DFT results

Crystal & Symmetry & System & Functional & Remark & Result \\
\hline
monoclinic HfO$_{2}$ & #14 & Au atom occupying a Hf lattice site, net spin 0 μB at charge -1 and 1 μB at charge -2 & HISS & such values missed their lab check & Franck–Condon shift d$_{FC}$ in charge state -1, from the geometry of charge state -2 1.50 eV; S$_{HR}$ in charge state -1, from the geometry of charge state -2 33; effective phonon energy at charge -1, -1/-2 configuration coordinate 41 meV; Franck–Condon shift d$_{FC}$ in charge state -2, from the geometry of charge state -1 1.55 eV; S$_{HR}$ in charge state -2, from the geometry of charge state -1 38; effective phonon energy at charge -2, -1/-2 configuration coordinate 36 meV \\
beta-Si$_{3}$N$_{4}$ & - & Au atom occupying a Si lattice site, net spin 1 μB at charge 0 and 0 μB at charge -1 & DD-r2SCAN & the spin is unsure; such values missed their lab check & Franck–Condon shift d$_{FC}$ in charge state 0, from the geometry of charge state -1 0.60 eV; S$_{HR}$ in charge state 0, from the geometry of charge state -1 14; effective phonon energy at charge 0, 0/-1 configuration coordinate 31 meV; Franck–Condon shift d$_{FC}$ in charge state -1, from the geometry of charge state 0 0.66 eV; S$_{HR}$ in charge state -1, from the geometry of charge state 0 15; effective phonon energy at charge -1, 0/-1 configuration coordinate 34 meV \\
quartz (SiO$_{2}$) & #154 & Au interstitial, net spin 1 μB at charge 0 and 0 μB at charge -1, in a metastable form at charge 0 & DFT (r2SCAN) & one charge is never the lowest (negative U); such values missed their lab check & Franck–Condon shift d$_{FC}$ in charge state 0, from the geometry of charge state -1 0.85 eV; S$_{HR}$ in charge state 0, from the geometry of charge state -1 24; effective phonon energy at charge 0, 0/-1 configuration coordinate 25 meV; Franck–Condon shift d$_{FC}$ in charge state -1, from the geometry of charge state 0 0.97 eV; S$_{HR}$ in charge state -1, from the geometry of charge state 0 27; effective phonon energy at charge -1, 0/-1 configuration coordinate 26 meV \\
4H-SiC & #186 & O interstitial, net spin 1 μB at charge +1 and 0 μB at charge 0, in a metastable form at charge 0 & DFT (r2SCAN) & such values missed their lab check & Franck–Condon shift d$_{FC}$ in charge state +1, from the geometry of charge state 0 0.63 eV; S$_{HR}$ in charge state +1, from the geometry of charge state 0 14; effective phonon energy at charge +1, +1/0 configuration coordinate 42 meV; Franck–Condon shift d$_{FC}$ in charge state 0, from the geometry of charge state +1 1.33 eV; S$_{HR}$ in charge state 0, from the geometry of charge state +1 21; effective phonon energy at charge 0, +1/0 configuration coordinate 63 meV \\